Calculated properties

BaMoCl$_{6}$ [R-3]; PBEsol; density of states N(E) averaged over approximately E$_{F}$ ± 0.2 eV 0.726 states/eV per atom; spin polarisation in the vicinity of the Fermi level 100 %; maximum spin magnetic moment on a single atom 1.616 μ_B